Simulation summary

## a-SiO2 functionalized with OH at 4.1 groups/nm², C atom (in C9H24HfN3; bonded to 3 H and C; one of 3 alike) of the adsorbed product of the step O-H* + Hf(NEtMe)4 → O-Hf(NEtMe)3* + HNEtMe, at a coverage of 0.69/nm²
PBEsol ΔSCF on r2SCAN+rVV10 geometries results
remark: its lab check passed, but had no case like this; one small patch, and a learned potential made the glass; the surface is metastable, as it has a lower form; the product may have lower forms
C 1s XPS binding energy referred to the vacuum level of the surface before adsorption and calibrated to a single measured peak: 290.22 eV